DFT results

* *HCOOH → *HCOO + *H on CO*-precovered Ir(211), 9.1 CO* nm⁻², 1.09 nm² cell: harmonic transition-state theory on r2SCAN+rVV10//rev-vdW-DF2 (remark: the same calculation in rev-vdW-DF2 missed its lab check on clean surfaces' barriers; any barrier to entering the layer is left out) log10 of the reactive uptake coefficient at 300 °C, excluding site blocking by the layer -0.2
* monoclinic HfO$_{2}$, H$_\text{i}$-Y$_\text{Hf}$ associate, charge +1, spin 1/2, about C1 symmetry, nucleus: Hf with 7 O at 2.06 to 2.19 Å, 2.17 Å from the atom with the most spin: r2SCAN on HSE06 geometries Voronoi atomic spin population ρ -0.015 electrons